DFT results

SevenNet-0 (machine-learned potential) run on Ba2CaScTi2O9 in P-3m1 finished: polycrystalline shear modulus in the Voigt-Reuss-Hill approximation = 70.86 GPa, modulus of elasticity (Hill average) = 182.5 GPa, C11 = 250.2 GPa, C12 = 94.68 GPa, C13 = 89.69 GPa, C33 = 241.3 GPa
r²SCAN run on MnFeGa2 in P4/mmm, neutral Ga-on-Mn antisite, 32-atom cell, from the pure elements finished: E_f = 1.3 eV
HISS+SOC run on ZrTaN3 in Pnma, (0 0 1) face, 12.0 Å film finished: calculated band-gap energy = 1.4 eV
optB88-vdW run on CsCaSbBr6 in P312, (11-20) face, 7.3 Å film finished: calculated band-gap energy = 2.6 eV
r²SCAN+SOC run on In2Te in Cmcm, (0 1 0) face, 6.5 Å film finished: work function Φ = 4.5 eV
LDA run on stishovite (silica), (1 1 0) face, 8.9 Å film finished: E_surf = 1.7 J m⁻²; vs observed: SiO2 (phase not stated): mean surface energy 0.287 J/m²
OFR2 run on HfZrAu2 in P4mm finished: V/N = 19 A^3/atom
MACE-MPA-0 (machine-learned potential) run on Fe2CoNi3 in P-3m1 finished: B0 = 186 GPa
HSE06 run on VCoSi in R-3m, neutral Si antisite on the Co site (next to 2 Si and 6 V), 24-atom cell finished: calculated gap between the highest occupied and lowest unoccupied levels = 0.000 eV
HSE03 run on La2Co3NiSi4 in P-4m2, neutral Co vacancy (site 1 of 3), 30-atom cell finished: density of states within about 0.4 eV of the Fermi energy = 0.409 states/eV per atom, spin polarisation of the electronic states near the Fermi level = 9.00 %, total spin magnetic moment of the cell = 12.45 Bohr magnetons, maximum local spin moment = 1.691 Bohr magnetons
GGA-PBEsol run on zircon-type gadolinium vanadate, Lu-on-Gd substitution, 1 in 6 finished: total spin magnetic moment of the cell = 35 Bohr magnetons, maximum local spin moment = 6.874 Bohr magnetons
HSE06 run on wolframite-type nickel tungstate, (0 1 0) face, 5.6 Å film (remark: not the ground state) finished: electron affinity χ = 5.0 eV
optB88-vdW run on Ta6Re6S23Cl in P1 finished: density of states within about 0.4 eV of the Fermi energy = 0.280 states/eV per atom
PET-OMAD-S (machine-learned potential) run on W3MoC4 in P-6m2 finished: min. optical phonon freq. at Γ (imag. as negative) = 111.7 cm⁻¹
HSE06 run on Ba2EuReO6 in Fm-3m, (1 1 0) face, 8.9 Å film (remark: not the ground state) finished: net magnetic moment μ = 0.8 μ_B/atom
SevenNet-l3i5 (machine-learned potential) run on CaZnGe in P-62m, (10-10) face, 6.0 Å film finished: E_surf = 0.8 J m⁻²